B1 InP, uniaxial strain ε = +2.4% along [110] / GAM (remark: doubtful) / energy relative to the unstrained cell: 3.779 meV/atom
LaO7Si2Y in C2/c, no. 15, C2 configuration, 33% heteroatomic pairs / AM05 (remark: doubtful: it includes the strain energy of another functional's geometry) / energy relative to the C2 order with 100% unlike pairs: 19.82 meV/atom
zirconium tungsten titanium carbide (Zr2WTi2C5) in R-3m, no. 166, at p = 8 GPa / PBEsol / density of states within about 0.4 eV of the Fermi level: 0.254 states/eV per atom
Ti-Mo compound TiMo8 in I4/mmm, no. 139 / PET-OMat-S (machine-learned potential) / bulk modulus: 233 GPa
C7H5NO5 in P-1, no. 2 / HSE06+D3 / theoretical band gap: 3.61 eV
Ni4Si in P4/nmm / GAM / magnetic moment: 0.11 μB per atom
3R-NbS2, at p = 1 GPa / rev-vdW-DF2 / reflectance at 589 nm: 29.72 % / refractive index at 589 nm: 3.377 / extinction coefficient at 589 nm: 0.250 / refractive index at 193 nm: 1.707 / extinction coefficient at 193 nm: 2.297
C12H4Br4O2 in P21/c, no. 14 / r2SCAN0 / theoretical smallest direct gap: 2.374 eV
Cu-Co-Ni compound Cu3Co4Ni5 in Pmm2, no. 25, at p = 15 GPa / SevenNet-0 (machine-learned potential) / volume: 10.4 Å³ per atom
Hf3S3Se2Te in P3m1, no. 156 / r2SCAN+D3(BJ) / volume: 24.5 Å³ per atom
CrB-type ScSi, biaxial ε_∥ = +3%, (100) plane / HSE12s / theoretical band gap: 0.00 eV; vs observed: unstrained ScSi (Cmcm): band gap = 0 eV (metallic, no gap)
C7H16F3NO3S in P-1, no. 2, at p = 2 GPa / DD-RSH-CAM / theoretical band gap: 11.51 eV